DFT results

MgIn2Sn in No. 65; r2SCAN; electronic density of states N(EF) with SO coupling 0.39 per eV per atom